{"compound": "ScInBr₆", "space_group": "Fm-3m, No. 225", "method": "PET-MAD-S 1.6+D3(BJ) (machine-learned potential)", "remark": "without LO-TO splitting", "highest optical phonon frequency at Γ [cm⁻¹]": 224}
{"compound": "chalcopyrite magnesium silicon arsenide", "method": "r2SCAN meta-GGA", "50th-percentile optical transition energy [eV]": 4.536}
{"compound": "Mg₂Pb₃Se₃S₂", "space_group": "Imm2, No. 44", "system": "-0.75% axial strain in the [100] direction", "method": "SevenNet-0 (machine-learned potential)", "strain energy [meV/atom]": 0.282, "uniaxial stress (+ tensile, − compressive) [GPa]": -0.477}
{"compound": "In2PbFeCl6", "space_group": "R-3", "system": "-1.6% uniaxial strain along [11-20]", "method": "MS-B86bl", "DOS within ~0.2 eV of E_F [states/eV per atom]": 0.519, "spin polarisation in the vicinity of the Fermi level [%]": -100, "largest single-site spin moment (m_max) [Bohr magnetons]": 3.534}
{"compound": "Si2Se3", "space_group": "P-31m", "method": "HSE06 hybrid DFT", "remark": "doubtful: it includes the strain energy of another functional's geometry", "formation enthalpy [eV atom⁻¹]": -0.2}
{"compound": "CF3I", "space_group": "Cmce", "method": "DFT-LDA", "calculated minimum vertical band gap [eV]": 3.480}
{"compound": "Hf3Fe", "space_group": "Cmcm", "method": "PBEsol+DMFT", "calculated bandgap energy [eV]": 0.0}
{"compound": "Mg₆TiO₈", "space_group": "Fm-3m, No. 225", "method": "HSE06 hybrid DFT", "volume [Å3/atom]": 10}
{"compound": "HfZrVS₆", "space_group": "Cm, No. 8", "system": "ferromagnetically ordered", "method": "r2SCAN+D3(BJ)", "formation enthalpy [eV atom⁻¹]": -1.6}
{"compound": "BaSr₃O₈", "space_group": "Pmm2, No. 25", "system": "strained +2.25% in shear between [001] and [100]", "method": "TASK", "50th-percentile optical transition energy [eV]": 11.73}
{"compound": "Ba₂SrIrSe₆", "space_group": "Fm-3m, No. 225", "method": "GGA-PBEsol", "formation enthalpy [eV atom⁻¹]": -1.0}
{"compound": "Nb₂MoNi", "space_group": "P4/mmm, No. 123", "method": "MACE-MPA-0 (machine-learned potential)", "lowest zone-center optical phonon frequency (negative if imaginary) [cm⁻¹]": 97.39}
{"compound": "Mg₃AlB₈", "space_group": "P6/mmm, No. 191", "method": "r2SCAN meta-GGA", "volume [Å3/atom]": 9}
{"compound": "TiNi3", "space_group": "Fm-3m", "method": "v2-sregTM", "DOS within ~0.2 eV of E_F [states/eV per atom]": 0.846, "average Fermi velocity [10⁵ m/s]": 2.527}
{"compound": "Na2MgZrSeS3", "space_group": "P1", "method": "GGA-PBEsol", "effective mass of electrons [m₀]": 0.50}
{"compound": "TaVO5", "space_group": "Pmc21", "method": "DFT-LDA", "effective mass of electrons [m₀]": 1.64}
{"compound": "Nb₂MoTe₆", "space_group": "C2/m, No. 12", "method": "rev-vdW-DF2", "formation enthalpy [eV atom⁻¹]": -0.4}
{"compound": "NiPt₃O₈", "space_group": "P-3m1, No. 164", "system": "(0001) biaxial strain, ε_∥ = +2.25%, ε_⊥ = 0", "method": "TASK", "calculated bandgap energy [eV]": 0.8}
{"compound": "ScNi3Ga2", "space_group": "P63/mmc", "method": "PET-OMat-S (machine-learned potential)", "volume [Å3/atom]": 14}
{"compound": "Y₄S₃O₄", "space_group": "Amm2, No. 38", "system": "4.5 GPa", "method": "HSE06 hybrid DFT", "calculated minimum vertical band gap [eV]": 3.280}
{"compound": "Zr₆CuSn", "space_group": "Pm-3, No. 200", "system": "+2% axial strain in the [111] direction", "method": "r2SCAN meta-GGA", "volume [Å3/atom]": 21}
{"compound": "InCuTiCl₆", "space_group": "P312, No. 149", "method": "vdW-DF-C09", "remark": "doubtful: it includes the strain energy of another functional's geometry", "formation enthalpy [eV atom⁻¹]": -1.4}
{"compound": "TiMoTaSe₆", "space_group": "P3m1, No. 156", "method": "rVV10", "volume [Å3/atom]": 22}
{"compound": "Cs₂SiH₆", "space_group": "Fm-3m, No. 225", "system": "-2% axial strain in the [001] direction", "method": "M08-SO", "calculated bandgap energy [eV]": 5.1}